First-principles data

Within HSE06 hybrid DFT, a regular O atom (as a self-trapping site) near the interface of amorphous HfO2 on amorphous SiO2 (4.6 Å from interface 2 in a-HfO2, coordinated by 2 Hf) (remark: one site in one model; a metastable level; the glass itself may hold the carrier; the defect moves or rebonds away from this site; not converged with the cell's size; this method missed its lab check; includes rebonding) is found to have a vertical CTL (+3 → +2) referenced to the VBM of a-HfO2 of 2.60 eV, an E_relax after vertical transition (+3 → +2) of 1.67 eV and a configuration-coordinate difference ΔQ between the +3 and +2 charge states of 14.8 amu^½ Å.